Calculated properties

crystal & space group & lab value & functional & formation energy [eV per atom] \\
\hline
Lu$_2$ThO$_4$F$_2$ & P$\bar{3}$m1 & - & r2SCAN & -4.12 \\
Rb$_2$BaPa$_2$O$_7$ & I4/mmm & - & r2SCAN & -3.30 \\
Cs$_2$TeO$_4$ (caesium tellurate) & Pnma & - & HSEsol & -1.43 \\
Cr$_2$BeB$_3$ & P6$_3$/mmc & - & r2SCAN & -0.10 \\
KMnBr$_3$ & Pnma & - & r2SCAN+U+rVV10 & -1.57 \\
Li$_2$HgCl$_4$ & I$\bar{4}$2m & - & HSEsol & -1.42 \\
C15b CaMgNi$_4$ & - & - & PBE & -0.20 \\
KTiF$_3$ & R$\bar{3}$c & - & r2SCAN+U & -3.21 \\
FeO (iron monoxide) & C2/m & FeO (Fm-3m): formation enthalpy = -64.62 kcal/mol, or -1.401 eV/atom (298 K) & r2SCAN+U & -1.39 \\
Fe$_7$Co$_4$Si$_5$ & Amm2 & - & r2SCAN & -0.31 \\
K5Se3 & I4/m & - & r2SCAN & -1.25 \\
NiBe8B & R3m & - & r2SCAN & 0.03 \\